Simulation summary

Within CAM-B3LYP, sodium aluminum sulfide (NaAlS2) (R-3m) is found to have a calculated energy gap of 6.5 eV.